Calculated properties

monoclinic wolframite ScNbO4, Na atom occupying a Sc lattice site, substituted fraction x = 1/4 by DFT-HSE06 -> cell parameter a 4.811 Å, b-axis length 5.806 Å, lattice parameter c 5.163 Å, avg. dopant–NN distance (6 neighbors) 2.275 Å, volumetric strain based on volume per atom 3.961 %
TaS2 (R-3m), Mn substituting for Ta, 1 in 8 by DFT-HSE06 (remark: doubtful: it includes the strain energy of another functional's geometry) -> substitution energy 1.36 eV
monoclinic Cd3 S2 Te1 (Cm), neutral point defect v(Te) (site 2 of 2), simulation box of 36 atoms by DFT-r2SCAN -> calculated width of the largest electronic gap close to EF 1.283 eV, calculated highest occupied to lowest unoccupied eigenvalue gap 1.283 eV
hexagonal elemental manganese (P63/mmc), (0001) facet, 9.9 Å thin film by DFT-r2SCAN -> N(E) within ~0.2 eV of EF 0.963 states/eV per atom
monoclinic Au1 V1 (P21/m) by DFT-r2SCAN -> N(E) within ~0.2 eV of EF 0.774 states/eV per atom, ⟨vF⟩ 3.245 10⁵ m/s, G_VRH 16.36 GPa, VRH Young's modulus 47.56 GPa, Poisson's ratio from the Hill-averaged bulk and shear moduli 0.453, speed of sound (longitudinal, polycrystalline) 3.804 km/s
CsMo3Te3 (P63/m), (0001) surface, 11.4 Å film by rev-vdW-DF2 (remark: doubtful: it includes the strain energy of another functional's geometry) -> surface energy 0.77 J/m²
ZnAl2O4 spinel (Fd-3m), Pt substituting for Al, 1 in 8 by DFT-HSE06 -> cell parameter a 8.170 Å, avg. dopant–NN distance (6 neighbors) 2.097 Å, volumetric strain based on volume per atom 3.326 %
rhombohedral N2 Nb3 (R-3c), (10-11) facet, 4.3 Å thin film by DFT-r2SCAN -> work function Φ 3.21 eV
trigonal Au2 Cu4 Pd1 Sn5 (P3m1) by DFT-HSE06 -> N(E) within ~0.4 eV of EF 0.340 states/eV per atom
WPtNi (I4mm), (100) surface, 6.8 Å film by vdW-DF-cx (remark: doubtful: it includes the strain energy of another functional's geometry) -> surface energy 3.34 J/m²
cubic Cu1 Ga4 In1 O8 (F-43m), neutral point defect v(Ga), simulation box of 28 atoms by DFT-r2SCAN -> N(E) within ~0.4 eV of EF 0.163 states/eV per atom, spin polarization near EF -85.51 %, net μ_spin per cell 3 Bohr magnetons, maximum atom-resolved spin moment 0.793 Bohr magnetons
rhombohedral Co5 Pd3 (R3m) by DFT-r2SCAN -> heat of formation 0.06 eV/atom